Computed values

Within r2SCAN with HSE06 band edges, V<sub>Ti</sub> in Ti<sub>2</sub>Pd<sub>2</sub>AlSb [I-42d] (remark: further charges may be stable) is found to have a (3-/4-) level relative to the valence band maximum of 0.75 eV and a (3-/4-) level's depth below the conduction band minimum of 0.11 eV.
Within DD-RSH-CAM, Mo<sub>i</sub> in bixbyite dysprosium sesquioxide (remark: further charges may be stable; 4f levels left out) is found to have a (6+/5+) level relative to the valence band maximum of 1.31 eV, a (6+/5+) level's depth below the conduction band minimum of 5.60 eV, a (5+/4+) level relative to the valence band maximum of 2.11 eV, a (5+/4+) level's depth below the conduction band minimum of 4.80 eV, a (4+/3+) level relative to the valence band maximum of 2.22 eV and a (4+/3+) level's depth below the conduction band minimum of 4.69 eV.